rev-vdW-DF2 run on α-cristobalite SiO2(101) with 4.9 single silanols per nm², band of the bend of CH bonded to two C and Hf (the 5th highest in wavenumber of 6 such; 4 modes per cell) at the reacting site before the step O-Hf(C5H5)2Cl* + H2O → O-Hf(C5H5)2(OH)* + HCl (earlier: HfCp2Cl2 binds at O-H and loses Cl as HCl), 1.6 nm² cell (remark: such values missed their lab check in r2SCAN+rVV10) finished: intensity-weighted band centre (harmonic) = 896 1/cm
r2SCAN on HSE06 geometries run on theta-Al2O3 (C2/m), Hf on Al's site next to Hf on Al's site, charge +1, spin 1/2, on the Al site with 6 O at a mean 1.93 Å and the Al site with 6 O at a mean 1.93 Å, about Cs symmetry, nucleus: Al with 4 O at 1.74 to 1.78 Å, 3.28 Å from the atom with the most spin, mean of 2 alike (remark: the sign means little, as η is near 1) finished: e²qQ/h of ²⁷Al = 7.99 MHz
r2SCAN run on Hf at the Σ7 (321)[-111] symmetric tilt grain boundary in bcc Mo, one solute atom per 0.93 nm² (remark: only its sign was checked against measurements) finished: Δ(2γ_int) per solute atom in the Rice-Wang model, solute at its most stable site on either fracture surface (negative = embrittling) = 0.13 eV, change in the Griffith work of interfacial separation due to the solute (most stable site on either fracture surface) = 0.02 J m-2
RPBE ΔSCF on r2SCAN+rVV10 geometries run on distorted cubic TaN(100) without adsorbates, F atom (bonded to C, and to Ta of the surface) of intact adsorbed hexafluorobutadiene, coverage 0.65 per nm² (remark: not checked against measurements; the thin slab distorts; the surface is metastable, as it has a lower form; the slab is probably too thin, so it may be 0.4 eV off; at best metastable, as a reacted form is lower) finished: F 1s XPS chemical shift from F in the 1.31 Å F–C bond of gas-phase C4F6 (work function of the adsorbate-free surface added) = -5.00 eV